Calculated properties

With r²SCAN, we obtain for H interstitial defect in amorphous InGaZnO4, cooling rate = 270 K/ps (q = +1, O–H group with O–Zn = 2.08 Å, O–In = 2.22, 2.25 Å, H···O = 2.07 Å to the next O) (remark: a learned potential made the glass; this method's wavenumbers just missed their lab check) a calculated harmonic O-H stretch frequency of 3620 1/cm, an O-H bond length of 0.971 Å and a Bader net charge on hydrogen of 0.60 e.